First-principles data

1. (110) ordered Ta₀.₅Nb₀.₅ surface (Pm3̄m), film 9.3 angstroms in thickness: RPBE WF 4.69 eV
2. (110) AuCoCuPt surface (Pmm2), film 8.9 angstroms in thickness: PBE WF 5.11 eV
3. (100) O₄TaW surface (Cmmm), film 3.5 angstroms in thickness: PBEsol WF 6.12 eV
4. ZnGa2S4, Al substituting for Zn in a sheet, 1 in 4: PBEsol WF 3.70 eV
5. CoCu (R-3m), (11-20) surface, 4.9 Å film: AM05 WF 4.21 eV
6. (112̄0) MoNaO₂ surface (R3̄m), film 8.5 angstroms in thickness: PBEsol WF 2.41 eV
7. (110) FeMn surface (Pm3̄m), film 5.8 angstroms in thickness: LDA (remark: doubtful) WF 5.29 eV
8. (110) C₃NbTaTi surface (I4mm), film 8.8 angstroms in thickness: PBEsol WF 3.80 eV
9. (001) gamma-CuTi-type AgZr surface, film 19.6 angstroms in thickness: LDA WF 4.17 eV
10. NbMoN2 (P-6m2), (11-20) surface, 4.4 Å film: PBE WF 4.05 eV
11. (112̄0) IrRuSi₄ surface (R3̄m), film 7.7 angstroms in thickness: PBEsol WF 4.89 eV
12. (110) ordered Zr₀.₅Ti₀.₅Si₂ surface (F222), film 8.6 angstroms in thickness: PBE WF 3.97 eV
13. (112̄0) C₄GeSi₃Sn₂ surface (R3m), film 6.8 angstroms in thickness: r2SCAN WF 4.54 eV
14. LaSbTe, slab cut parallel to the (100) plane, ≈9-Å-thick layer with the outermost Te substituted by P, indices in the ordered crystal's lattice basis: r2SCAN WF 4.44 eV
15. PdAuSn2 (P-3m1), (11-20) surface, 6.2 Å film: PBE WF 4.03 eV
16. (001) NiSi₂Ti surface (Pmmn), film 14.5 angstroms in thickness: RPBE WF 3.23 eV
17. (010) Pd₅PtSi₃ surface (Amm2), film 22.4 angstroms in thickness: PBE WF 4.67 eV
18. (0001) MoRu₃ surface (P6₃/mmc), film 10.7 angstroms in thickness: PBE WF 4.63 eV
19. (100) Ag₂CuSn surface (Pmn2₁), film 4.6 angstroms in thickness: PBE WF 4.35 eV
20. (110) Pd surface (Fm3̄m), film 9.8 angstroms in thickness: PBEsol WF 5.02 eV [experiment: work function = 5.07 eV (single crystal, (110) face, recommended from several methods)]
21. NbW (Cmmm), (010) surface, 11.2 Å film: PBE WF 4.61 eV
22. (100) Bi₂LaLi surface (P4/nmm), film 9.1 angstroms in thickness: PBEsol WF 3.76 eV
23. (010) Al₂CoNi₂Ti surface (Amm2), film 6.2 angstroms in thickness: PBEsol WF 4.71 eV
24. (112̄0) IrRu surface (P6̄m2), film 9.5 angstroms in thickness: revPBE WF 4.57 eV
25. (010) MoTa surface (Cmmm), film 7.0 angstroms in thickness: LDA WF 4.57 eV
26. (100) Ge₂NiTi surface (Pmn2₁), film 3.9 angstroms in thickness: optB88-vdW WF 4.46 eV
27. TiTaC, (11-20) film, about 9 Å thick: r2SCAN WF 3.35 eV
28. TiNbSi4 (F222), (110) surface, 4.1 Å film: PBEsol WF 4.20 eV
29. (100) MnP-type GePd surface (Pnma), film 8.6 angstroms in thickness: optB88-vdW WF 4.65 eV
30. (110) γ-Ni surface, film 6.1 angstroms in thickness: PBE WF 4.24 eV [experiment: work function = 5.04 eV (fcc, single crystal, (110) face, photoemission)]
31. (010) CN₃Nb₂V₂ surface (Cm), film 4.6 angstroms in thickness: r2SCAN WF 3.92 eV
32. GaTe, neutral Ga vacancy in a sheet, 36-atom cell: PBEsol (remark: doubtful) WF 5.18 eV